Computed values

rhombohedral Sb$_{2}$Te$_{3}$ by r2SCAN+D4 => reciprocal of the direction-averaged inverse hole effective mass 0.099 mₑ [measured: hole mass 0.34 m_e (lower valence band, pocket principal axis m2)]
Sn4SeS3 (Pm) by DFT-PBE => reciprocal of the direction-averaged inverse hole effective mass 0.446 mₑ
GaSe (C2/m, monoclinic), two-dimensional crystal, 3-layer by DFT (LDA) => reciprocal of the direction-averaged inverse hole effective mass 1.071 mₑ
MgZnSe$_{2}$ (P3m1, trigonal) by DFT (LDA) => reciprocal of the direction-averaged inverse hole effective mass 0.318 mₑ
ZrTi$_{3}$Pd$_{4}$Sn$_{4}$ (P$\bar{4}$3m, cubic) by DFT-PBEsol => reciprocal of the direction-averaged inverse hole effective mass 0.844 mₑ, VRH shear modulus G 54.85 GPa, VRH Young's modulus 144.6 GPa, max. Γ phonon freq. (computed cell) 236.1 cm⁻¹, mixing enthalpy with respect to F$\bar{4}$3m TiPdSn and F$\bar{4}$3m ZrPdSn 9.967 meV atom⁻¹, Poisson's ratio (Voigt–Reuss–Hill average) 0.318
Ba$_{4}$HfSnPb$_{2}$O$_{12}$ (I4/mmm, tetragonal) by DFT-PBEsol (remark: doubtful) => reciprocal of the direction-averaged inverse hole effective mass 0.700 mₑ
CoSbS (P2$_{1}$3, cubic) by DFT-PBEsol => reciprocal of the direction-averaged inverse hole effective mass 0.481 mₑ
BaSrZr$_{2}$O$_{6}$ (Fm$\bar{3}$m, cubic) by AM05 (remark: doubtful) => reciprocal of the direction-averaged inverse hole effective mass 1.276 mₑ